Hf2Zr2O [P4/mmm] | r2SCAN+rVV10 | formation energy -1.19 eV/atom
AlTi3N4 [Pm-3m] | r2SCAN | formation energy -1.70 eV/atom
Ta2NiP [P2_1/m] | r2SCAN | formation energy -0.75 eV/atom
ordered Ta0.5Nb0.5S2 [Pm] | vdW-DF3-opt2 | formation energy -1.14 eV/atom
Tb2Ni12Ge7 [P-6] | r2SCAN | formation energy -0.48 eV/atom
Rb3PbF6 [P21/c] | HSE06 | formation energy -2.54 eV/atom
ZrNbN [P4/nmm] | PBEsol | formation energy -1.24 eV/atom
Sn8Ge7TaF48 [Fmmm] | r2SCAN0 | formation energy -2.64 eV/atom
Tl2Mn3F8 [Cmmm] | r2SCAN+U | formation energy -2.65 eV/atom
Ag8CoSn3Te4S8 [Fmm2] | r2SCAN+rVV10 | formation energy -0.19 eV/atom
Rb16K7AgRh8Cl48 [P-3m1] | HSEsol | formation energy -1.62 eV/atom
Si6O11(C4H10N2)(OH)2 [C2/c] | HSE06 | formation energy -1.58 eV/atom